Calculated properties

| compound | space group | theory | second-order elastic constant C33 [GPa] | second-order elastic constant C44 [GPa] | isotropic Poisson ratio (VRH) | longitudinal wave velocity of the polycrystalline aggregate [km s⁻¹] | transverse sound velocity vt of the polycrystalline aggregate [km s⁻¹] | elastic Debye temperature θD [K] |
|---|---|---|---|---|---|---|---|---|
| Ir5InGa4 | P4/mmm | DFT (PBEsol) | 311.5 | 71.90 | 0.347 | 4.620 | 2.236 | 308.0 |